Simulation summary

[r2SCAN+rVV10] densified form of amorphous SiO₂, one HF molecule, static geometry at the minimum-energy site of one simulation cell, centre 2.82 Å from the closest atom of the guest-free glass, closest contact H···O = 1.80 Å (remark: the glass is a bond-switching model): ω_harm of the guest (highest mode, fixed host) = 3670 cm-1, harmonic wavenumber ν̃ of the 2nd highest guest mode in a rigid glass matrix = 660 cm-1, harmonic vibrational frequency of the guest's 3rd highest mode with the glass atoms frozen = 560 cm-1, 4th highest guest harmonic frequency in the frozen-host approximation = 150 cm-1, 5th highest guest harmonic frequency in the frozen-host approximation = 100 cm-1, 6th highest guest harmonic frequency in the frozen-host approximation = 80 cm-1
[r2SCAN+rVV10] amorphous SiO₂ with one OH group per six Si atoms (Si₃₆O₇₅H₆ model), one CO molecule, single-cell bottleneck in a ring containing 6 silicon and 6 oxygen atoms, center-to-nearest-atom distance 1.93 Å in the pristine glass, closest approach 2.47 Å between C and O, evaluated at the transition state (remark: the glass is a bond-switching model): ω_harm of the guest (highest mode, fixed host) = 2110 cm-1, harmonic wavenumber ν̃ of the 2nd highest guest mode in a rigid glass matrix = 370 cm-1, harmonic vibrational frequency of the guest's 3rd highest mode with the glass atoms frozen = 300 cm-1, 4th highest guest harmonic frequency in the frozen-host approximation = 250 cm-1, 5th highest guest harmonic frequency in the frozen-host approximation = 240 cm-1